- Mo(NH3)F6* decomposition to Mo(NH3)F5* + F* over Mo/N-terminated β-Mo2N(001): r²SCAN+rVV10//rev-vdW-DF2 (remark: the same calculation in rev-vdW-DF2 missed its lab check; may include the slab's own magnetism; the program warned about an electronic state) barrier height from the adsorbed reactant to the transition state 0.21 eV
- Ru(10-15): cyclo[C(CC)CCC(CH2)CHCH]* → cyclo[C(CC)CCC(CH)CHCH]* + H*: RPBE//rev-vdW-DF2 barrier height from the adsorbed reactant to the transition state 1.00 eV
- reaction Hacac* → acac* + H* on Al/Co-terminated CoAl(110), Hacac: acetylacetone (enol), acac: acetylacetonate: r²SCAN+rVV10//rev-vdW-DF2 (remark: the same calculation in rev-vdW-DF2 missed its lab check; the slab's lower magnetic state isn't used) barrier height from the adsorbed reactant to the transition state 0.25 eV, E_TS relative to the gas-phase reactant -1.64 eV
- dissociation step *CHOH → *CH + *OH on the (110) facet of W: r²SCAN+rVV10//rev-vdW-DF2 (remark: the same calculation in rev-vdW-DF2 missed its lab check) barrier height from the adsorbed reactant to the transition state 0.05 eV